Calculated properties

α-cristobalite SiO$_{2}$(101) surface with 4.9 single silanol groups per nm², band of the Si-O stretch of OH bonded to Si (mixed with the bend of OH bonded to Si; motion of the slab's own bonds; 8 modes per cell) at the reacting site after the step O-SiMe3* + AlCl3 → O-AlCl2* + SiMe3Cl (earlier: SiMe3(NMe2) binds at O-H and loses NMe2 as HNMe2), 1.6 nm² cell
functional: DFT (PBEsol)
remark: not checked against measurements; the product may have lower forms
infrared intensity I$_{⊥}$ (per cell, field perpendicular to the surface plane): 530 km/mol